With PBEsol, we obtain for the intermetallic PtNiAl2(100) surface in I4/mmm (slab thickness = 8.3 Å) a density of states within about 0.2 eV of the Fermi energy of 0.369 states/eV per atom.

With PBE, we obtain for the intermetallic Hf2Ga(101) surface in I4/mcm (slab thickness = 10.4 Å) a density of states within about 0.2 eV of the Fermi energy of 0.946 states/eV per atom.

With r2SCAN, we obtain for the GaInAl2Te3Se(010) surface in Immm (slab thickness = 11.7 Å) a density of states within about 0.2 eV of the Fermi energy of 0.388 states/eV per atom.

Calculations on a (001) film of TiAl4 (about 10 Å thick ({310} on the underlying cubic axes), with Pt for the outermost Al) with SCAN yield a density of states within about 0.2 eV of the Fermi energy of 0.682 states/eV per atom.